Rb4IBr3F4 (space group Amm2, no. 38)
functional: r2SCAN-L
remark: doubtful: it includes the strain energy of another functional's geometry
ΔE_mix vs. I4/mmm RbIF and I4/mmm RbBrF: -3.896 meV per atom